* gaseous AlCpCl2: PBE0-D3(BJ) shortest center-to-ligand Al-C bond length 2.203 Å, longest center-to-ligand Al-C distance 2.225 Å, central Al to ligand Cl bond distance 2.119 Å, intrinsic atomic orbital (IAO) charge on the central Al 1.11 e, partial atomic charge of the central Al by Bader partitioning 2.42 e